amorphous Sb24Se50S26
functional: r2SCAN+rVV10
remark: a learned potential made the glass
ρ: 4.357 g/cm^3
E-modulus: 17.4 GPa
average bond distance: 2.483 Å
formation energy E_f: -0.0560 eV atom⁻¹

melt-quenched amorphous In₀.₉₄Zn₀.₀₆O₁.₄₇
functional: DFT-r2SCAN
remark: a learned potential made the glass
static dielectric constant: 16.0

melt-quenched amorphous Zr₀.₆₅Nb₀.₃₅O₂.₁₇₅
functional: DFT-r2SCAN
remark: a learned potential made the glass
static dielectric constant: 21.4

amorphous Mo61Si39
functional: DFT-r2SCAN
remark: a learned potential made the glass
ρ: 7.827 g/cm^3
mean coordination number: 12.2
average bond distance: 2.777 Å
formation energy E_f: -0.113 eV atom⁻¹

amorphous Al80Zr20 oxynitride with 15% N
functional: DFT-r2SCAN
remark: a learned potential made the glass
static dielectric constant: 11.7

melt-quenched amorphous Ge₂₃Se₂₉Te₄₈
functional: r2SCAN with HSE06's shift
remark: a learned potential made the glass
index of refraction at 1550 nm: 3.473

melt-quenched amorphous Sc₀.₄₉Zr₀.₃Hf₀.₂₁O₁.₇₅₅
functional: r2SCAN+rVV10
remark: a learned potential made the glass
ρ: 5.618 g/cm^3
E-modulus: 133 GPa
average cation coordination number: 6.14
average bond distance: 2.117 Å
formation energy E_f: -3.73 eV atom⁻¹

melt-quenched amorphous Se₅₂Si₄₀Te₈
functional: r2SCAN with HSE06's shift
remark: a learned potential made the glass
index of refraction at 1550 nm: 2.322

a-B₂₄Co₂₅Fe₅₁
functional: DFT-r2SCAN
remark: a learned potential made the glass
ρ: 7.574 g/cm^3
mean coordination number: 12.1
average bond distance: 2.429 Å
formation energy E_f: -0.00928 eV atom⁻¹

melt-quenched amorphous Hf₀.₅₈Sr₀.₂₃Si₀.₁₉OxNy (N/(N+O) = 0.06)
functional: DFT-r2SCAN
remark: a learned potential made the glass
static dielectric constant: 14.7

amorphous Ga30Ge14Te56
functional: DFT-r2SCAN
remark: a learned potential made the glass
static dielectric constant: 18.8

melt-quenched amorphous Ge₃₀S₅₅Te₁₅
functional: r2SCAN with HSE06's shift
remark: a learned potential made the glass
index of refraction at 1550 nm: 2.312

melt-quenched amorphous Al₀.₆₅Si₀.₃₅OxNy (N/(N+O) = 0.48)
functional: r2SCAN with HSE06's shift
remark: a learned potential made the glass
computed Tauc gap: 4.81 eV
index of refraction at 633 nm: 1.858

melt-quenched amorphous Al₀.₄Hf₀.₃₈Si₀.₂₂O₁.₈
functional: r2SCAN+rVV10
remark: a learned potential made the glass
ρ: 5.615 g/cm^3
E-modulus: 124 GPa
average cation coordination number: 5.05
average bond distance: 1.917 Å
formation energy E_f: -3.34 eV atom⁻¹

melt-quenched amorphous Al₀.₇₅P₀.₂₅O₁.₇₅
functional: r2SCAN+rVV10
remark: a learned potential made the glass
ρ: 2.916 g/cm^3
E-modulus: 110 GPa
average cation coordination number: 4.39
average bond distance: 1.739 Å
formation energy E_f: -3.00 eV atom⁻¹

melt-quenched amorphous Zr₀.₅₅Si₀.₃₆Ta₀.₀₉O₂.₀₄₅
functional: r2SCAN+rVV10
remark: a learned potential made the glass
ρ: 4.498 g/cm^3
E-modulus: 94.8 GPa
average cation coordination number: 5.30
average bond distance: 1.966 Å
formation energy E_f: -3.31 eV atom⁻¹

melt-quenched amorphous Hf₀.₅₂Al₀.₄Ta₀.₀₈O₁.₈₄
functional: DFT-r2SCAN
remark: a learned potential made the glass
static dielectric constant: 16.3

melt-quenched amorphous Al₀.₆Zr₀.₂Pb₀.₁₃Ta₀.₀₇O₁.₆₀₅
functional: r2SCAN+rVV10
remark: a learned potential made the glass
ρ: 4.923 g/cm^3
E-modulus: 105 GPa
average cation coordination number: 5.01
average bond distance: 1.994 Å
formation energy E_f: -3.10 eV atom⁻¹

melt-quenched amorphous In₀.₆₆Si₀.₂₆Ga₀.₀₈O₁.₆₃
functional: r2SCAN with HSE06's shift
remark: a learned potential made the glass
index of refraction at 633 nm: 1.918

melt-quenched amorphous Ge₁₇Sb₂₂Si₁₆Te₄₅
functional: r2SCAN with HSE06's shift
remark: a learned potential made the glass; this method failed a lab check: Tauc gap, between like materials
computed Tauc gap: 0.756 eV

melt-quenched amorphous Al₀.₈₄Hf₀.₁₆O₁.₅₈
functional: DFT-r2SCAN
remark: a learned potential made the glass
static dielectric constant: 9.72

melt-quenched amorphous Hf₀.₅₄Nb₀.₁₇Si₀.₁₇Sr₀.₁₂O₁.₉₆₅
functional: DFT-r2SCAN
remark: a learned potential made the glass
static dielectric constant: 16.1

melt-quenched amorphous Zn₀.₄₄Sn₀.₃₄Mg₀.₂₂O₁.₃₄
functional: r2SCAN+rVV10
remark: a learned potential made the glass
ρ: 5.579 g/cm^3
E-modulus: 116 GPa
average cation coordination number: 4.90
average bond distance: 2.031 Å
formation energy E_f: -1.91 eV atom⁻¹

melt-quenched amorphous Sn₀.₇Zr₀.₃O₂
functional: r2SCAN with HSE06's shift
remark: a learned potential made the glass
computed Tauc gap: 3.20 eV
index of refraction at 633 nm: 2.086